Calculated properties

Mg2Cr3O8 in P-1, No. 2 was studied in r2SCAN+U, where its computed least direct gap equals 0.62 eV. Within r2SCAN+rVV10, Sr2Pd3Bi2 in C2/m is found to have a plasma frequency of 3.56 eV, a rms Fermi velocity of 5.20 ×10⁵ m/s, a resistivity times mean free path of 21.8 ×10⁻¹⁶ Ω m², a lowest plasma frequency of 2.22 eV, a highest plasma frequency of 4.61 eV and a resistivity times mean free path along best axis of 14.4 ×10⁻¹⁶ Ω m².